First-principles data

When copper substituted for silicon at the coincidence interface between silicon-terminated CoSi2(111) and titanium (0001) (ground-state site, 1 solute atom / 0.86 nm², 7:12 surface-cell match, in-plane rotation 10.9°, strain in Ti -2.2% and -2.2%) is calculated with r²SCAN (remark: an idealized interface, with no sites tried inside the Ti; the partner has distorted; the host has moments that may be an artifact; the interface was relaxed in a higher electronic state), the shortest Cu-Co distance from the solute is 2.37 Å, the shortest Cu-Ti distance from the solute is 2.53 Å, the shortest Cu-Si distance from the solute is 2.69 Å, the Bader charge of the Cu solute is -0.67 e, the Hirshfeld magnetic moment of the Cu solute is 0.03 μB and the Voronoi volume of the Cu solute is 12.8 Å³.